Computed values

Calculations on MgZnSeS in Cc with r2SCAN+D3(BJ)-ATM (remark: doubtful: it includes the strain energy of another functional's geometry) yield a mixing enthalpy with respect to I$\bar{4}$2d MgZnSe$_{2}$ and I$\bar{4}$2d MgZnS$_{2}$ of 4.173 meV/atom.